Computed values

BEEF-vdW on rev-vdW-DF2 geometries predicts that an ordered monolayer of the carboxylic acid C13H10O2 (R-COOH → RCOO* + ½ H2, R = biphenyl-4-yl) on Co(0001) (clean surface) (4.76 molecules per nm², 2 per cell) (remark: not checked against measurements) has a reaction energy per molecule (from the uncoated surface and the gas, negative if favourable) of -1.21 eV and a work function of the uncoated surface of 5.14 eV.
DFT-HSE06 gives a pair made of a Zr-for-Al substitution and a La-for-Al substitution (Zr_Al–La_Al) in alpha-Al2O3 [No. 167] (charge -1, spin 1, about C1 symmetry, nucleus: O with 2 Al at 1.73 to 1.82 Å, 1 Zr at 2.09 Å and 1 La at 2.40 Å, 2.09 Å from the atom with the most spin) an isotropic ¹⁷O hyperfine coupling a of 3.37 MHz, an axial ¹⁷O hyperfine coupling b (A∥ = a + 2b) of 1.45 MHz, a quadrupole coupling eQVzz/h of ¹⁷O of -2.03 MHz, a field-gradient asymmetry η of 0.71, a net spin on the atom (in its Voronoi cell) of 0.095 electrons and a net s spin on the atom (in its PAW sphere) of -0.001 electrons.
ωB97M-V/SMD//B3LYP-D4 predicts that aqueous H2O2/HCl oxidation of the Si-H bond, with Si(SiH3)(OH)2-H as a cluster model of silicon (3 further explicit waters, etchant at 1 mol/L, its parts already together, multistep oxidation) (remark: this method missed its lab check) has a Gibbs energy barrier at 25 °C (largest rise from the reactants or any minimum reached first) of 107.6 kJ/mol and a log10 of the Eyring rate per bond in s⁻¹ (25 °C, 1 mol/L of preassociated etchant) of -6.1.
DD-r2SCAN predicts that Al on Si's site next to Si on Hf's site in HfSiO4 [I41/amd] (in its lowest form at each charge) (remark: not checked against measurements) has a relaxation volume (charge -2, Fermi level at the valence band top) of 8.5 Å³ and a relaxation volume (charge -2, Fermi level at the conduction band bottom) of 0.7 Å³.
DFT-r2SCAN predicts that NiAl3 [No. 62] (cementite-type structure, axes c < a < b, in tension along [100], other stresses relaxed) has a transverse strain (perpendicular to the load and to [010], at 1% tensile strain) of -0.3 %, a transverse strain (perpendicular to the load and to [010], at 2.5% tensile strain) of -0.7 %, a transverse strain (perpendicular to the load and to [010], at 5% tensile strain) of -1.4 %, a transverse strain (perpendicular to the load and to [010], at 7.5% tensile strain) of -2.1 %, a transverse strain (perpendicular to the load and to [010], at 10% tensile strain) of -3.0 % and a transverse strain (perpendicular to the load and to [010], at 12.5% tensile strain) of -4.0 %.
r2SCAN+rVV10 gives the etch step H2O2(g) → H2O (near the surface, with no covalent bond to it) + O (on the site's neighbour Si and a further Si), with the surface's Si-Si parted (the first reaction of H2O2 near the C-Si back bond of (*Si)2(*SiH)CH; C in place of the reacting Si atom) on Si(100)-(2×1), with one H on each dimer atom (1.18 nm² cell) a O-O distance at the transition state (a bond that the reaction breaks) of 1.66 Å and a lower bound on the transition state's imaginary frequency of 367 cm-1.
r2SCAN+rVV10 gives a shorted capacitor of wurtzite Al0.86B0.14N (0001) between Al(111) electrodes (8 cation planes thick, ordered alloy with zigzag chains of the rarer cation, fcc Al strained to fit the film, abrupt single-domain model, planes counted from the interface that the polarization points away from) (remark: not checked against measurements; the electrode is strained by up to 5.2%; an electrode reconstructed) an out-of-plane polar cation-anion offset in cation plane 7 of 0.56 Å and an out-of-plane polar cation-anion offset in cation plane 8 of 0.59 Å.
harmonic transition-state theory on r2SCAN+rVV10//rev-vdW-DF2 gives N(CH3)2 ligand loss from adsorbed Al(N(CH3)2)(acac) giving surface-bound Al(acac) and N(CH3)2 species on RuAl(110) (Al/Ru-terminated) (acac: acetylacetonate) (remark: the same calculation in rev-vdW-DF2 missed its lab check on barriers; the slab's lower magnetic state isn't used) a log10 of the forward rate constant in s⁻¹ (200 °C) of 4.4, a log10 of the forward rate constant in s⁻¹ (300 °C) of 5.8, a log10 of the forward rate constant in s⁻¹ (400 °C) of 6.7 and a log10 of the backward rate constant in s⁻¹ (300 °C, per site at unit coverages) of 10.6.
transition-state theory on ωB97M-V//r2SCAN+rVV10 gives the reaction O-H* + Ti(NMe2)4 → O-Ti(NMe2)3* + HNMe2 (first ligand exchange) on hydroxylated m-ZrO2(-111) (2.3 terminal OH, 2.3 bridging OH and 2.3 H2O per nm²) (1.33 nm² cell) (remark: r2SCAN+rVV10 missed its lab check on barriers; a barrierless path may exist; a lower path may exist) a log10 of the rate constant of crossing the barrier in s⁻¹ (from the adsorbed state, 100 °C) of 10.5, a log10 of the rate constant of crossing the barrier in s⁻¹ (from the adsorbed state, 200 °C) of 11.0, a log10 of the rate constant of crossing the barrier in s⁻¹ (from the adsorbed state, 300 °C) of 11.2 and a log10 of the rate constant of crossing the barrier in s⁻¹ (from the adsorbed state, 400 °C) of 11.4.
DFT-r2SCAN predicts that a Zn atom (bonded to 4 O; 3.32 Å from the defect) at interstitial H (charge -1; as a hydroxyl; nearest metals Zn at 2.7 Å, In at 2.7 Å, Zn at 2.8 Å, Zn at 3.1 Å and Zn at 3.1 Å) in amorphous indium-zinc oxide (1:2 In:Zn) (remark: such values missed their lab check; a learned potential made the glass; it may ionize in a larger cell; metals trap two of the electrons, and in HSE06 such forms are almost never as stable as charge +1; includes a lasting rearrangement of the glass; the sign means little, as η is near 1) has a quadrupole coupling C_Q of ⁶⁷Zn of -10.4 MHz and a field-gradient asymmetry η of 0.94.
DFT-HSE06 predicts that a pair made of a Ta-for-Hf substitution and an Al-for-Hf substitution (Ta_Hf–Al_Hf) in monoclinic HfO2 [No. 14] (in its lowest form at each charge) (remark: the supercell may bias an open shell's anisotropy; its two charges lie on unlike sites or axes; not checked against measurements) has a transition level above the valence band top at a hydrostatic volume change of -1.5% (0/-1) of 4.913 eV, a transition level above the valence band top at a hydrostatic volume change of +1.5% (0/-1) of 4.822 eV, a transition level above the valence band top at -2% biaxial strain in the (001) plane (0/-1) of 4.977 eV, a transition level above the valence band top at +2% biaxial strain in the (001) plane (0/-1) of 4.801 eV, a transition level above the valence band top at -1% strain under uniaxial stress along [100] (0/-1) of 4.914 eV and a transition level above the valence band top at +1% strain under uniaxial stress along [100] (0/-1) of 4.803 eV.
DFT-r2SCAN gives N trapped at a vacancy of W in WC [P-6m2] (N next to 5 W and 1 C, host C displaced off the lattice sites) (remark: rough, from a coarse k-mesh) a relaxation volume of -1.2 Å³.
DFT-r2SCAN gives a free-standing 0.62 nm thick (010) film of TiSi2 [Fddd] (with a the shortest axis and c the longest, 9 atomic layers, both faces Si-terminated and cut 0.72 Å above the next Ti layer, with 4.9 N atoms/nm² adsorbed in an ordered layer on the top face, 300 K, current along [100]) (remark: not checked against measurements; partly reconstructed from the ideal cut) a ballistic conductance per width (Fermi level shifted by -0.2 eV) of 2.41 G₀/nm, a ballistic conductance per width (Fermi level shifted by -0.1 eV) of 2.03 G₀/nm, a ballistic conductance per width (Fermi level shifted by +0.1 eV) of 2.60 G₀/nm and a ballistic conductance per width (Fermi level shifted by +0.2 eV) of 2.81 G₀/nm.
r2SCAN+rVV10//rev-vdW-DF2 predicts that the reaction H2* + Br* → HBr* + H* on Sc/Si-terminated ScSi(010) (axes c < a < b) (remark: the same calculation in rev-vdW-DF2 missed its lab check; probably too high; no saddle, and the path may rise further) has an energy of the proposed path's top above the separately adsorbed reactants of 2.20 eV.
DFT-r2SCAN predicts that an H atom (of a hydroxyl; nearest O at 0.968 and 2.43 Å; its O has Ga at 1.94 Å (which has 5 O), In at 2.36 Å (6 O)) at interstitial H (charge -1; as a hydroxyl; nearest metals Ga at 2.4 Å, Ga at 2.7 Å, In at 2.8 Å, In at 3.0 Å and Ga at 3.1 Å) in amorphous 1:4:1 indium-gallium-zinc oxide (remark: such values missed their lab check, which had only other elements; a learned potential made the glass; metals trap two of the electrons, and in HSE06 such forms are almost never as stable as charge +1) has a quadrupole coupling C_Q of ²H of 0.294 MHz and a field-gradient asymmetry η of 0.07.
DFT-r2SCAN gives Zn/Si co-doped rocksalt Al0.67Sc0.33N with 4.17% Zn and 4.17% Si on the cation sites (stress-free, one quasi-random Al28Sc16Si2Zn2N48 cell) (remark: not checked against measurements) a lattice constant a of 4.224 Å.